Simulation summary

formula	symmetry	system	functional	remark	result
trigonal Sn2SbSe6	No. 162	-	r2SCAN+rVV10	-	total magnetic moment per atom 0.00 μB per atom
RbSrAuTe	P4/mmm	-	r2SCAN	-	computed VBM–CBM gap 1.91 eV
tetragonal CsZr2As2N	No. 139	-	r2SCAN	-	average volume per atom 25.6 Å^3/atom
rhombohedral LiPtSc6I12 (13-41) surface	No. 148	-	r2SCAN+rVV10	may be polar	surface energy γ 0.30 J m-2
monoclinic NaLiAl2TiSi3O12	No. 4	-	r2SCAN	-	formation energy -3.04 eV atom⁻¹
Sr12Ca4BiAs3Te10	R3m	-	r2SCAN+rVV10	-	total magnetic moment per atom 0.00 μB per atom
triclinic Ni7Ti9O24	No. 1	-	r2SCAN+U	the magnetic order is undecided	total magnetic moment per atom 0.10 μB per atom
Zn2Fe3RhO8	R-3m	gap: HSE06, wavelength: 589, thickness: 500	r2SCAN+U with independent particles and HSE06's gap	-	spread in the absorption edge across light polarizations 0.10 eV; absorption coefficient at 589 nm 0.00 per μm; theoretical maximum solar cell efficiency for a film 500 nm thick 11.6 %; ε∞ (IPA) 5.04
CrB-type SrGe	No. 63	-	r2SCAN	another defect is cheaper	formation energy of the most stable exchange antisite pair 4.37 eV
monoclinic CsLiO	No. 14	-	G0W0@r2SCAN (with r2SCAN's spin-orbit coupling added)	-	computed minimum direct band gap (G0W0+SOC) 4.53 eV; computed minimum direct gap minus fundamental gap from G0W0 with spin-orbit coupling 0.00 eV
hexagonal CuSe	No. 186	-	r2SCAN	-	total magnetic moment per atom 0.00 μB per atom
SrAl2S4	C2/c	-	an estimate of Ce³⁺'s light (r2SCAN+U ΔSCF and a learned potential's force constants)	-	estimated Ce³⁺ Stokes shift 0.15 eV; estimated spectral width of each of the two luminescence bands of trivalent cerium at room temperature 155 meV